First-principles data

| formula | space group | system | functional | remark | result |
|---|---|---|---|---|---|
| hexagonal KTlO$_{2}$ | P6$_{3}$/mmc | using the KInO$_{2}$ cell parameters | DFT-r2SCAN | without LO-TO splitting | highest zone-center phonon 493 cm⁻¹ |
| chalcopyrite magnesium silicon diphosphide | I$\bar{4}$2d | -2% [110] uniaxial strain | BLYP | - | energy relative to the unstrained cell 2.608 meV/atom; uniaxial stress, positive in tension -1.910 GPa |
| TiPtCuIn | F-43m | - | DFT-HSE06 | - | density of states within about 0.2 eV of the Fermi level 0.235 states/eV per atom; mean Fermi velocity 3.421 10⁵ m/s; shear modulus (Hill average) 39.78 GPa; Young's modulus (Hill average) 110.3 GPa; elastic constant C11 176.4 GPa; elastic constant C12 153.5 GPa |
| monoclinic AuPdIn | C2/m | - | DFT-r2SCAN | - | phonon-limited resistivity at 300 K 12.7 μΩ cm |
| Cs2MgPbSe4 | I-42m | - | optB86b-vdW | - | formation energy -0.93 eV per atom |
| Mg2Zn3S4Se | Imm2 | - | DFT-PBEsol | without LO-TO splitting | highest zone-center phonon 403 cm⁻¹ |
| tetragonal CaY$_{2}$SnC | P4/mmm | - | DFT-HSE06 | - | density of states within about 0.2 eV of the Fermi level 0.072 states/eV per atom |
| orthorhombic TiVW$_{2}$ | Cmmm | - | DFT-HSE06 | - | formation energy -0.01 eV per atom |
| hexagonal Mn$_{3}$Pt | P6$_{3}$/mmc | using the Mn$_{3}$Pb cell parameters | DFT-PBEsol | doubtful: the cells may be in different spin or electronic states, so their differences needn't come from the stated change; without LO-TO splitting | highest zone-center phonon 293 cm⁻¹ |
| tetragonal CaCoMnGe$_{2}$ | I$\bar{4}$m2 | biaxial ε$_{∥}$ = +1.5%, (001) plane | DFT-PBEsol | - | lowest optical phonon at the zone centre (negative if imaginary) 114.5 cm⁻¹ |
| trigonal NbSn$_{3}$S$_{2}$Se$_{6}$ | P3m1 | using the NbMo$_{3}$S$_{2}$Se$_{6}$ cell parameters | DFT (LDA) | - | density of states within about 0.4 eV of the Fermi level 0.588 states/eV per atom |
| tetragonal Hf$_{2}$CuNi$_{3}$Al$_{2}$ | P$\bar{4}$m2 | - | PET-OMat-S (machine-learned potential) | - | elastic constant C44 49.30 GPa; Poisson's ratio (Hill average) 0.372; longitudinal speed of sound in a polycrystal 4.696 km/s; transverse speed of sound in a polycrystal 2.118 km/s; elastic Debye temperature 293.6 K |
| cubic CsRb$_{2}$P | Fm$\bar{3}$m | - | SG4 | doubtful | mean electronic relative permittivity 7.384; long-wavelength refractive index (mean over directions) 2.717 |
| trigonal GaSbNP | P3m1 | - | HISS | - | bulk modulus 73 GPa |
| Cs2LiAlCl6 | Fm-3m | - | PET-OMAD-S+D3(BJ) (machine-learned potential) | - | formation energy -2.00 eV per atom |
| tetragonal V$_{5}$Mo$_{2}$ | I4/mmm | - | HSE03 | - | density of states within about 0.2 eV of the Fermi level 1.022 states/eV per atom |
| monoclinic NiCu$_{2}$Sn$_{4}$ | C2/m | +2% [001] uniaxial strain | r2SCAN+rVV10 | - | density of states within about 0.2 eV of the Fermi level 0.338 states/eV per atom; energy relative to the unstrained cell 2.605 meV/atom; uniaxial stress, positive in tension 2.068 GPa |
| rhombohedral InGa$_{2}$BP$_{4}$ | R3m | biaxial ε$_{∥}$ = +1%, (0001) plane | DFT-r2SCAN | - | lowest optical phonon at the zone centre (negative if imaginary) 54.85 cm⁻¹ |
| hexagonal ZrSeTe | P6$_{3}$mc | - | HSE06+D3(BJ) | - | density of states within about 0.2 eV of the Fermi level 0.130 states/eV per atom |
| tetragonal Fe$_{2}$RuAl$_{3}$ | P4/mmm | - | DFT-HSE06 | doubtful: it relaxed to a cell whose proportions differ from the given one's by over 8% | volume 13.3 Å³ per atom |
| CaAu2Ga3 | P6/mmm | - | HSE12+SOC | - | volume 19.1 Å³ per atom |
| rhombohedral SrMgS$_{2}$O$_{8}$ | R$\bar{3}$ | - | G0W0+BSE | - | binding energy of the lowest direct exciton 1.241 eV; energy of the lowest bright exciton 8.577 eV; refractive index at 589 nm with excitons 1.648 |
| monoclinic YBiO$_{4}$ | C2/c | - | DFT-r2SCAN | - | mean distance from the Y site to its 8 nearest neighbours 2.377 Å |
| monoclinic Mg$_{3}$HfTi$_{2}$N$_{6}$ | C2/m | - | LAK | - | hole mass (harmonic mean over directions) 0.461 m_e |